Calculated properties

## CuO (space group P4_2/mmc), (101)-oriented surface, slab thickness = 7.7 Å
RPBE results
N(E) within ~0.2 eV of EF: 0.698 states/eV per atom